First-principles data

Q: What does rVV10 give for an ultrathin sheet of monoclinic Sc4SeTe5 (#8) (1 layer)?
A: The formation energy is -1.03 eV/atom.

Q: What does SevenNet-l3i5 (machine-learned potential) give for Sr6GaBiO2 (P4/mmm)?
A: The formation energy is -1.44 eV/atom.

Task: estimate the GGA-PBEsol result for cubic Li3Se3Tl (#221).
Answer: formation energy -0.70 eV/atom

Q: What does LDA give for orthorhombic barium indate (remark: doubtful: it includes the strain energy of another functional's geometry)?
A: The formation energy is -2.32 eV/atom.